formula	space group	case	functional	remark	result
HfZr₂Rh	P4/mmm, No. 123	-	DFT (PBEsol)	-	density of states N(E) averaged over approximately EF ± 0.2 eV 1.040 states/eV per atom; ⟨vF⟩ 2.919 10⁵ m/s; GH 49.53 GPa; isotropic Young's modulus in the Voigt–Reuss–Hill (VRH) scheme 132.1 GPa; elastic stiffness constant C11 192.4 GPa; elastic stiffness constant C12 113.7 GPa
half-Heusler TaPtGa	-	+1% uniaxial strain along [110]	DD-RSH-CAM	-	theoretical lowest direct bandgap 1.109 eV
lithium selenide (Li₂Se)	Fdd2, No. 43	-	PET-OMat-S (machine-learned potential)	without LO-TO splitting	highest optical phonon frequency at Γ 420 cm⁻¹
BaTaNbO₆	Cm, No. 8	+1.5% uniaxial strain along [001]	DFT (r2SCAN)	-	maximum first-shell Ba–neighbour separation r_max 2.740 Å; average lateral strain -0.234 %
YAlO3	Pnma	-	DD-r2SCANH	-	theoretical lowest direct bandgap 8.663 eV
La₂YCd₃	P3̄m1, No. 164	-	PET-MAD-S 1.6 (machine-learned potential)	-	volume per atom 29 Å^3/atom
Li₂CdSiSe₄	I4̄, No. 82	-2.4% uniaxial strain along [100]	DFT (r2SCAN)	-	lowest zone-centre optic mode frequency (negative when imaginary) 58.38 cm⁻¹
NbWRu₆Si₄	I4/mmm, No. 139	-	DFT (PBEsol)	-	formation enthalpy -0.5 eV/atom